DFT results

ScAl2Ga2N5 [R3m] by r²SCAN (remark: without LO-TO splitting) → highest-frequency Γ mode without LO–TO splitting 802 cm⁻¹
Au-Sn-Bi compound AuSn$_2$Bi$_3$ [#9] by r²SCAN → density of states within about 0.4 eV of the Fermi energy 0.224 states/eV per atom, Γ-point frequency of the computational cell's topmost phonon branch 149.3 cm⁻¹
Sr$_3$BaH$_4$N$_4$ [#44] by PBEsol → cell volume per atom 15.4 Å³ per atom
Pd-Sn compound Pd$_5$Sn$_7$ [#107], uniaxial ε_[100] = -4.5%, ε$_⊥$ = 0 by PBEsol (remark: without LO-TO splitting) → highest-frequency Γ mode without LO–TO splitting 226 cm⁻¹
Mg-Ru-Ga compound Mg$_2$RuGa [#194] by MACE-MPA-0 (machine-learned potential) (remark: without LO-TO splitting) → highest-frequency Γ mode without LO–TO splitting 274 cm⁻¹
Zn$_4$Hg$_2$S$_5$Se [#160], (0001) biaxial strain, ε = +1% by LDA → cell volume per atom 21.4 Å³ per atom
ZrTeHBr [#160] by LDA → m$_e$* 0.74 m_e
K2CdBr4 [C2/m] by PBEsol → average high-frequency dielectric constant 3.446, static refractive index n(0) averaged over directions 1.857